Computed values

gaseous Mn(SiH3)(CO)5, name: pentacarbonyl(silyl)manganese by binary-encounter-Bethe (BEB) theory on G0W0 levels//ωB97X-D3(BJ) (remark: not checked against measurements) → peak electron-impact TICS 22.7 Å², electron impact energy at maximum σ_ion 88 eV
sinoite (N2OSi2), (N_O + N_O) complex, charge +1, spin 1/2, about Cs symmetry, nucleus: Si with 1 O at 1.62 Å and 3 N at 1.72 to 1.75 Å, 5.59 Å from the atom with the most spin, mean of 2 alike by DD-PBE0 on HSE06 geometries → Voronoi spin population of the atom 0.001 electrons
SiH3SiH2 adsorbed on (112)-oriented, Si-terminated tetragonal WSi2 after predeposition of 9.6 Si atoms per nm², cell cross-section 1.24 nm^2 by r²SCAN+rVV10//rev-vdW-DF2 (remark: the same calculation in rev-vdW-DF2 missed its lab check on clean surfaces; the surface itself rearranges) → formation energy referenced to gas-phase SiH4 and H2 -1.08 eV, adsorption energy difference from the bare surface (positive if weaker) -0.07 eV
OZn, (Ag_Zn + N_O) complex, charge +2, spin 1, about Cs symmetry, nucleus: O with 4 Zn at 1.91 to 2.06 Å, 4.68 Å from the atom with the most spin by HSE → isotropic hyperfine interaction with the oxygen-17 nucleus 2.37 MHz, ¹⁷O dipolar hyperfine coupling T (A∥ = a_iso + 2T) 0.72 MHz, Voronoi spin population of the atom -0.008 electrons, s-projected spin magnetization within the atom's PAW sphere -0.001 electrons, local p-channel spin population (PAW-sphere projection) -0.007 electrons
Ge(100)-(2×1), with one H on each dimer atom, etch step (*Ge)2(*GeH)Ge(OH) + H2O(g) + NH3(g) → (*Ge)(*GeH)Ge(OH)2 + *GeH + NH3(g) (H2O breaking the Ge-Ge back bond, with NH3 as the proton's relay), 1.28 nm² cell by r²SCAN+rVV10 → length of the newly formed Ge–O bond in the product 1.79 Å, length of the newly formed Ge–H bond in the product 1.54 Å
amorphous oxide with a metal composition of In:Ga:Zn = 1:3:6, O atom (bonded to 1 Ga and 3 Zn; 3.06 Å from the defect) at interstitial H (charge +1; as a hydroxyl; nearest metals Zn at 2.2 Å, Zn at 2.4 Å, Ga at 2.4 Å, In at 2.7 Å and Zn at 2.8 Å) by LAK on r²SCAN geometries (remark: such values missed their lab check; a learned potential made the glass) → ¹⁷O QCC (C_Q) 3.51 MHz
polar orthorhombic (Pca21) HfO2 with N on 3.12% of the anion sites and compensating vacancies on 1.56% of the O sites, clamped to the polar phase's (001) plane at -2% biaxial strain, in its own lowest orientation, Hf32O61N2 cell by HSE06 on r²SCAN+rVV10 geometries (remark: not checked against measurements) → calculated band gap (counting any defect levels) 4.9 eV
(101) surface of α-cristobalite SiO2 with a single-silanol density of 4.9 nm⁻², etch step (*O)2(*S)SiF + H(g) → (*O)2SiHF + *S• (H• breaking the Si-S back bond, from the Si side; S in place of one of the site's O neighbours), supercell cross-section 1.63 nm² by r²SCAN+rVV10 (remark: this method missed its lab check on barriers; a lower path may exist; semilocal DFT tends to lower or remove radicals' barriers) → ΔE‡ relative to the adsorbed reactants 0.36 eV, ΔE_TS vs. isolated reactants 0.28 eV, reverse activation barrier 0.13 eV, effective activation energy E_a,eff (greatest rise from any state to any later state) 0.36 eV